non-crystalline Ge₁₇S₂₀Se₄₀Te₂₃ | r2SCAN with HSE06's shift (remark: a learned potential made the glass; this method failed a lab check: Tauc gap, between like materials) | theoretical optical band gap (Tauc) 1.35 eV
non-crystalline Hf₀.₆₁Ti₀.₃₉O₂ | r²SCAN (remark: a learned potential made the glass) | static relative permittivity εr 22.8
non-crystalline Pb₀.₅Bi₀.₀₅Te₀.₄₅O₁.₄₇₅ | r²SCAN (remark: a learned potential made the glass) | static relative permittivity εr 20.4
non-crystalline Si₀.₉₅B₀.₀₅OxNy (N/(N+O) = 0.2) | r2SCAN+rVV10 (remark: a learned potential made the glass) | dens. 2.349 g/cm³ | elastic modulus 88.1 GPa | average cation coordination number 3.92 | mean nearest-neighbour bond distance 1.642 Å | per-atom formation energy -2.47 eV/atom
non-crystalline B₄₆C₈N₄₆ (mass density 3.017 g cm⁻³) | r2SCAN with HSE06's shift (remark: a learned potential made the glass; this method failed a lab check: refractive index) | real part of the refractive index at 633 nm 2.269
non-crystalline Hf₀.₅₂Al₀.₄₈OxNy (N/(N+O) = 0.5) | r2SCAN+rVV10 (remark: a learned potential made the glass) | dens. 7.277 g/cm³ | elastic modulus 165 GPa | average cation coordination number 5.06 | mean nearest-neighbour bond distance 2.020 Å | per-atom formation energy -2.46 eV/atom
non-crystalline Zn₀.₇₈Ga₀.₂₂O₁.₁₁ | r²SCAN (remark: a learned potential made the glass) | static relative permittivity εr 11.6
non-crystalline Ga₂₅Ge₁₅Se₆₀ | r2SCAN with HSE06's shift (remark: a learned potential made the glass) | real part of the refractive index at 1550 nm 2.590
non-crystalline Sb₄₀Se₅₂Te₈ | r2SCAN with HSE06's shift (remark: a learned potential made the glass; this method failed a lab check: Tauc gap, between like materials) | theoretical optical band gap (Tauc) 1.25 eV
non-crystalline La₀.₅₄Zr₀.₄₆OxNy (N/(N+O) = 0.12) | r²SCAN (remark: a learned potential made the glass) | static relative permittivity εr 25.1
non-crystalline La₀.₃₉Ta₀.₃₂Ti₀.₁₈Hf₀.₁₁O₁.₉₆₅ | r²SCAN (remark: a learned potential made the glass) | static relative permittivity εr 22.0
non-crystalline Sb₄₉Se₅₁ | r²SCAN (remark: a learned potential made the glass) | static relative permittivity εr 28.4